Calculated properties

Calculations on a substitutional lanthanum impurity at the zirconium site paired with a substitutional strontium impurity at the hafnium site (LaZr–SrHf) in hafnium zirconate (HfZrO4) (space group Pc) (polar orthorhombic phase, Hf and Zr in alternate (001) planes, charge 0, spin 1/2, about C1 symmetry, nucleus: Hf with 7 O at 2.06 to 2.23 Å, 3.19 Å from the atom with the most spin) with PBEsol on HSE06 geometries (remark: the defect's images may have set the spin's place) yield a N↑ − N↓ in the atom's Voronoi cell of -0.005 electrons. Calculations on a substitutional indium atom paired with cobalt in an interstitial position (In_Si–Co_i) in elemental silicon (Si) (charge 0, spin 1, about C3v symmetry, nucleus: Si with 4 Si at 2.34 to 2.37 Å, 4.53 Å from the atom with the most spin, mean of 6 alike) with HSE06 yield a N↑ − N↓ in the atom's Voronoi cell of 0.007 electrons, a s-projected spin magnetization within the atom's PAW sphere of 0.001 electrons and a p-projected spin magnetization within the atom's PAW sphere of 0.002 electrons. Calculations on Mg on Si's site next to vanadium (V, which isn't a vacancy) on Si's site in 4H-SiC (space group P63mc) (4H polytype, charge -2, spin 1/2, on the quasi-cubic site of Si and the quasi-cubic site of Si, about C1 symmetry, nucleus: Si with 4 C at 1.82 to 1.90 Å, 3.05 Å from the atom with the most spin) with HSE06 yield a N↑ − N↓ in the atom's Voronoi cell of 0.004 electrons, a s-projected spin magnetization within the atom's PAW sphere of 0.003 electrons, a p-projected spin magnetization within the atom's PAW sphere of 0.004 electrons and a d contribution to the site's PAW-sphere spin magnetisation of -0.001 electrons. With HSE06, we obtain for Ba on Hf's site next to S on O's site in monoclinic HfO2 (space group P21/c) (charge -1, spin 1/2, on the O site with 3 Hf at a mean 2.08 Å, about C1 symmetry, nucleus: Hf with 7 O at 2.05 to 2.29 Å, 3.39 Å from the atom with the most spin) (remark: this charge is never the stable one) a N↑ − N↓ in the atom's Voronoi cell of -0.005 electrons and a d contribution to the site's PAW-sphere spin magnetisation of -0.005 electrons. Calculations on a substitutional calcium impurity at the gallium site paired with hydrogen in an interstitial position (Ca_Ga–H_i) in gallium mononitride (GaN) (charge +1, spin 1/2, about C1 symmetry, nucleus: Ga with 4 N at 1.93 to 1.95 Å, 4.69 Å from the atom with the most spin) with DD-PBE0 on HSE06 geometries yield a N↑ − N↓ in the atom's Voronoi cell of 0.003 electrons. With PBEsol on HSE06 geometries, we obtain for a substitutional titanium impurity at the gallium site (TiGa) in gallium monophosphide (GaP) (charge 0, spin 1/2, about D2 symmetry, nucleus: P with 4 Ga at 2.36 Å, 5.96 Å from the atom with the most spin, mean of 4 alike) (remark: another electronic state than HSE06's) a N↑ − N↓ in the atom's Voronoi cell of 0.002 electrons. Calculations on a substitutional aluminum impurity at the lanthanum site paired with a substitutional aluminum impurity at the lanthanum site (AlLa–AlLa) in hexagonal lanthanum sesquioxide (charge +1, spin 1/2, about C1 symmetry, nucleus: La with 7 O at 2.35 to 2.88 Å, 2.75 Å from the atom with the most spin, mean of 2 alike) with r2SCAN on HSE06 geometries yield a N↑ − N↓ in the atom's Voronoi cell of -0.005 electrons. With DD-PBE0 on HSE06 geometries, we obtain for a substitutional selenium impurity at the oxygen site (SeO) in alpha-aluminum(III) oxide (space group R-3c) (charge +1, spin 1/2, about C2 symmetry, nucleus: Se with 4 Al at 2.18 to 2.33 Å, part of the defect and with the most spin) (remark: this charge is never the stable one) a N↑ − N↓ in the atom's Voronoi cell of 0.625 electrons. With HSE06, we obtain for a substitutional carbon impurity at the nitrogen site paired with a substitutional yttrium impurity at the aluminum site (CN–YAl) in aluminium nitride (AlN) (charge 0, spin 1/2, about C3v symmetry, nucleus: Y with 4 N at 2.16 to 2.98 Å and 1 C at 2.22 Å, part of the defect, 2.22 Å from the atom with the most spin) a N↑ − N↓ in the atom's Voronoi cell of 0.105 electrons, a s-projected spin magnetization within the atom's PAW sphere of 0.024 electrons, a p-projected spin magnetization within the atom's PAW sphere of 0.074 electrons, a d contribution to the site's PAW-sphere spin magnetisation of 0.113 electrons and a f-orbital spin population in the atom's PAW sphere of 0.009 electrons. With DD-PBE0 on HSE06 geometries, we obtain for a substitutional iridium atom (IrC) in carbon (C) (space group Fd-3m) (charge 0, spin 1/2, about C3v symmetry, nucleus: Ir with 12 C at 1.84 to 2.58 Å, part of the defect and with the most spin) a N↑ − N↓ in the atom's Voronoi cell of 0.293 electrons. Calculations on a substitutional bismuth atom paired with a substitutional sulfur atom (BiGe–SGe) in germanium (Ge) (at the measured lattice, charge 0, spin 1/2, about Cs symmetry, nucleus: Bi with 3 Ge at 2.69 to 2.72 Å, part of the defect, 3.58 Å from the atom with the most spin) with r2SCAN on HSE06 geometries (remark: this charge is never the stable one; sensitive to the k-mesh) yield a N↑ − N↓ in the atom's Voronoi cell of 0.016 electrons. With HSE06, we obtain for a substitutional hafnium impurity at the silicon site paired with a substitutional hafnium impurity at the silicon site (HfSi–HfSi) in beta-trisilicon tetranitride (space group P63/m) (charge -1, spin 1/2, about C1 symmetry, nucleus: Si with 4 N at 1.68 to 1.75 Å, 3.0 Å from the atom with the most spin) a N↑ − N↓ in the atom's Voronoi cell of 0.072 electrons, a p-projected spin magnetization within the atom's PAW sphere of 0.006 electrons and a d contribution to the site's PAW-sphere spin magnetisation of 0.013 electrons. Calculations on vanadium (V, which isn't a vacancy) on Si's site in Si2N2O (space group Cmc21) (charge 0, spin 1/2, about C1 symmetry, nucleus: V with 1 O at 1.75 Å and 3 N at 1.84 to 1.85 Å, part of the defect and with the most spin) with r2SCAN on HSE06 geometries yield a N↑ − N↓ in the atom's Voronoi cell of 0.949 electrons. With HSE06, we obtain for a substitutional niobium impurity at the zirconium site paired with the oxygen vacancy (NbZr–VO) in m-zirconium(IV) oxide (charge +2, spin 1/2, on the O site with 3 Zr at a mean 2.09 Å, about C1 symmetry, nucleus: Zr with 6 O at 2.04 to 2.24 Å, 3.57 Å from the atom with the most spin) a N↑ − N↓ in the atom's Voronoi cell of 0.047 electrons, a s-projected spin magnetization within the atom's PAW sphere of 0.001 electrons, a p-projected spin magnetization within the atom's PAW sphere of 0.001 electrons and a d contribution to the site's PAW-sphere spin magnetisation of 0.021 electrons. Calculations on a substitutional beryllium impurity at the gallium site paired with the arsenic vacancy (BeGa–VAs) in gallium monoarsenide (GaAs) (charge -1, spin 1/2, about Cs symmetry, nucleus: Ga with 3 As at 2.49 Å, with the most spin) with PBEsol on HSE06 geometries (remark: this charge is never the stable one) yield a N↑ − N↓ in the atom's Voronoi cell of 0.334 electrons. With DD-PBE0 on HSE06 geometries, we obtain for a substitutional tungsten impurity at the titanium site (WTi) in tetragonal strontium titanium trioxide (charge +1, spin 1/2, about C1 symmetry, nucleus: Ti with 6 O at 1.88 to 2.03 Å, 3.95 Å from the atom with the most spin) (remark: some of the distortion may be the host's own) a N↑ − N↓ in the atom's Voronoi cell of 0.069 electrons. Calculations on a substitutional chromium impurity at the tin site (CrSn) in rutile tin(IV) oxide (charge +2, spin 1, about C2v symmetry, nucleus: Sn with 6 O at 2.02 to 2.24 Å, 3.58 Å from the atom with the most spin, mean of 2 alike) with HSE06 yield a N↑ − N↓ in the atom's Voronoi cell of 0.001 electrons, a s-projected spin magnetization within the atom's PAW sphere of 0.001 electrons, a p-projected spin magnetization within the atom's PAW sphere of 0.001 electrons and a d contribution to the site's PAW-sphere spin magnetisation of -0.001 electrons. Calculations on a substitutional aluminum impurity at the silicon site paired with a substitutional fluorine impurity at the oxygen site (AlSi–FO) in hafnon (hafnium(IV) silicate) (charge +1, spin 1/2, about C1 symmetry, nucleus: Si with 4 O at 1.63 Å, 3.28 Å from the atom with the most spin) with DD-PBE0 on HSE06 geometries yield a N↑ − N↓ in the atom's Voronoi cell of -0.001 electrons. With PBEsol on HSE06 geometries, we obtain for a substitutional chlorine impurity at the oxygen site (ClO) in bixbyite yttrium sesquioxide (charge -1, spin 1, about C1 symmetry, nucleus: Y with 5 O at 2.17 to 2.38 Å and 1 Cl at 2.64 Å, 3.96 Å from the atom with the most spin) a N↑ − N↓ in the atom's Voronoi cell of 0.232 electrons. Calculations on a substitutional carbon impurity at the phosphorus site paired with the phosphorus vacancy (CP–VP) in indium monophosphide (InP) (charge +1, spin 1/2, about Cs symmetry, nucleus: P with 4 In at 2.54 to 2.59 Å, 2.54 Å from the atom with the most spin, mean of 2 alike) with r2SCAN on HSE06 geometries (remark: this charge is never the stable one) yield a N↑ − N↓ in the atom's Voronoi cell of 0.030 electrons. Calculations on a substitutional aluminum impurity at the silicon site paired with a substitutional phosphorus impurity at the silicon site (AlSi–PSi) in zirconium(IV) silicate (ZrSiO4) (space group I41/amd) (charge +1, spin 1/2, about Cs symmetry, nucleus: P with 4 O at 1.54 Å, part of the defect, 5.24 Å from the atom with the most spin) with DD-PBE0 on HSE06 geometries yield a N↑ − N↓ in the atom's Voronoi cell of 0.000 electrons. With HSE06, we obtain for a substitutional palladium impurity at the zinc site (PdZn) in zinc monoxide (ZnO) (charge 0, spin 1, about Cs symmetry, nucleus: Pd with 4 O at 2.12 to 2.14 Å, part of the defect and with the most spin) a N↑ − N↓ in the atom's Voronoi cell of 1.407 electrons, a p-projected spin magnetization within the atom's PAW sphere of 0.015 electrons, a d contribution to the site's PAW-sphere spin magnetisation of 1.294 electrons and a f-orbital spin population in the atom's PAW sphere of 0.001 electrons. With r2SCAN on HSE06 geometries, we obtain for a substitutional technetium impurity at the silicon site (TcSi) in zinc-blende GeSi (an ordered alloy, charge 0, spin 1/2, about D2d symmetry, nucleus: Ge with 4 Si at 2.40 to 2.41 Å, 6.06 Å from the atom with the most spin, mean of 8 alike) a N↑ − N↓ in the atom's Voronoi cell of -0.002 electrons. Calculations on a substitutional osmium impurity at the gallium site (OsGa) in indium gallium zinc oxide (InGaZnO4) (space group P2/m) (Ga and Zn ordered in rows, charge 0, spin 3/2, about Cs symmetry, nucleus: Zn with 4 O at 1.96 to 2.01 Å, 3.54 Å from the atom with the most spin, mean of 2 alike) with r2SCAN on HSE06 geometries yield a N↑ − N↓ in the atom's Voronoi cell of 0.010 electrons.